Computed values

chlorinated monoclinic HfO2(-111) slab with a terminal Cl density of 2.3 nm⁻² and a bridging Cl density of 6.9 nm⁻², reaction Ru(tmm)(CO)3 → Ru(tmm)(CO)2* + CO (Ru(tmm)(CO)3 = tricarbonyl(trimethylenemethane)ruthenium), at a gas pressure of 10 Pa, in a 1.31 nm² simulation cell
functional: transition-state theory on HSE06-D3(BJ)//r2SCAN+rVV10
remark: not checked against measurements; includes the strain of a crowded layer
Arrhenius activation energy of desorption of the gaseous product (250 °C): 0.16 eV
log10 of the rate constant of desorption of the gaseous product in s⁻¹ (250 °C): 12.4